First-principles data

gas-phase reaction SF3 → SF2 + F / PBE0-D3(BJ) / S-F distance to the leaving ligand in the reactant 1.659 Å / total Wiberg-Mayer bond order to the leaving ligand 0.67 / relaxed force constant of the bond that breaks 313 N/m / Bader charge on the leaving ligand in the reactant -0.64 e / electronic dissociation energy to unrelaxed fragments 278 kJ/mol